Simulation summary

When interstitial Na in diamond cubic Si (Fd-3m) (charge +1, Td symmetry) is calculated with r2SCAN (remark: may depend on the cell's size and k-points), the mean Na–Si distance (defect Na to 4 Si neighbours) is 2.506 Å and the total spin magnetic moment is 0 Bohr magnetons.